formula	symmetry	theory	bandgap (r2SCAN, SOC not included) [eV]
MgH2P2O6·4H2O	P-1	DFT-r2SCAN	6.08
KMg<sub>3</sub>Pd(AsO<sub>4</sub>)<sub>3</sub>	C2/c	DFT-r2SCAN	1.54
Na3Li3ZnF8	R-3m	DFT-r2SCAN	6.23
(NH4)2Pd(C2O4)2·2H2O	P21/c	DFT-r2SCAN	2.75
NaAlH3	Imm2	DFT-r2SCAN	2.69
SrPdUO6	P-31c	DFT-r2SCAN	1.73
C<sub>6</sub>H<sub>10</sub>N<sub>4</sub>	P2<sub>1</sub>/c	DFT-r2SCAN	2.84
Ba2Ca2Sb2S	I4/mmm	DFT-r2SCAN	0.88
RbNa<sub>2</sub>AcCl<sub>6</sub>	R3	DFT-r2SCAN	5.82
C<sub>16</sub>H<sub>14</sub>N<sub>4</sub>O<sub>6</sub>	C2/c	DFT-r2SCAN	1.29
Cs<sub>2</sub>PbF<sub>4</sub>	I4/mmm	DFT-r2SCAN	3.83
HgZnS<sub>2</sub>	Pna2<sub>1</sub>	DFT-r2SCAN	1.07
Cs3PbHg2F9	P-3m1	DFT-r2SCAN	1.74
CdGeAsP	Cc	DFT-r2SCAN	0.65
BaIn2Te4	I422	DFT-r2SCAN	1.19
Ga(SO<sub>4</sub>)F	C2/c	DFT-r2SCAN	4.97